When the (010) surface plane of Ge1 Ir1 Pt1 Si1 [Pmc21] (6.1 Å slab) is calculated with DFT (PBEsol), the surface energy is 2.13 J/m2.
We ran DFT (PBEsol) on Sb substituting for Ge (site 6 of 6) in Ge3Si2 [Cm] (1 in 18) and found that its substitution energy is 0.94 eV.